## NaLiCoCl4 (C2)
r2SCAN+U+rVV10 results
average QTAIM charge of Na: 0.88 e
average QTAIM charge of Li: 0.91 e
average QTAIM charge of Co: 1.24 e
average QTAIM charge of Cl: -0.76 e

## K₂MnCr₂Se₆ (C2/m)
r2SCAN+rVV10 shifted to the HSE06 gap results
refractive index at 589 nm nearly normal to the ab plane: 2.82
refractive index for 589 nm light polarised at an angle of 6° to the a-axis: 3.18
nb(589 nm): 3.30

## LaMoB₄ (Pbam)
HSE06 results
computed direct gap Eg^dir: 0.57 eV
computed Eg^SOC: 0.47 eV

## Ni₄Pt₅ (P1)
r2SCAN results
magnetisation μ0M: 0.51 T
spin polarisation P(EF): -52 %

## Ag2HgCl4 (I-4)
r2SCAN+rVV10 shifted to the HSE06 gap results
static refractive index n(0): 2.05
ε∞: 4.21
real refractive index (589 nm): 2.16
double refraction at long wavelengths: 0.175
Δn at 589 nm: 0.198
photon energy at which the direct absorption coefficient reaches 1 μm⁻¹: 2.72 eV

## Cs2KNp3S8 (R3m)
r2SCAN+rVV10 results
magnetization M: 0.6 μ_B/atom

## C₈H₈EuNO₉ (P1̄)
r2SCAN+rVV10 results
E_hull: 198 meV atom⁻¹
energy of cohesion: 5.10 eV atom⁻¹
mass density: 2.61 g/cc

## PtVTe₄ (P2/m)
r2SCAN+rVV10 results
Pt 5d projected DOS at the Fermi level (states/eV per Pt atom): 0.13
V 3d projected DOS at the Fermi level (states/eV per V atom): 0.58
Te 5s projected DOS at the Fermi level (states/eV per Te atom): 0.010
Te 5p projected DOS at the Fermi level (states/eV per Te atom): 0.38